First-principles data

high-temperature monoclinic BiPO4, Pb_Bi
functional: DD-RSH-CAM
remark: further charges may be stable
charge-state transition level (+/−) referenced to the VBM: 1.77 eV
charge-state transition level (+/−) under the CBM: 4.79 eV

Sc2IrPt in P4/mmm, (100) surface, ending in half a plane of IrPt over 2 Sc
functional: r²SCAN
direction-averaged surface stress (tensile positive): 2.2 N/m

PdAl2 in Fm-3m, neutral Al vacancy, Al-rich
functional: r²SCAN
energy of formation with atoms fixed at their unrelaxed positions: 2.19 eV
change in total magnetic moment: 0.0 μ_B

sinoite (Si2N2O), F_O–P_Si
functional: HSE
remark: some electrons of F_O–P_Si(-4) may be the host's own; F_O–P_Si(-4) may not be converged; some electrons of P_Si(-3) may be the host's own
pair binding energy (energy cost of separating the pair) for F_O^- + P_Si^3- → (F_O–P_Si)^4-: 1.11 eV

Y3AlC in Pm-3m, (100) surface, ending in Y2C over YAl
functional: r²SCAN
work function: 3.25 eV

SmRh2B2C(101) surface in No. 139, terminated by half a plane of Sm, with Rh beneath
functional: r²SCAN
perpendicular relaxation of the outermost samarium atoms away from the slab's central plane: -0.36 Å

C4H3KN2O4 in C2/c, (010) surface, ending in O over H, from the bulk band edges
functional: r2SCAN+rVV10
electron affinity χ: 2.77 eV

Zn3GaAlSe6 in No. 146, V_Zn
functional: r2SCAN with HSE06 band edges
number of unpaired spins in charge state +2: 0.00
number of unpaired spins in charge state 0: 0.00
number of unpaired spins in charge state -1: 1
number of unpaired spins in charge state -2: 0.00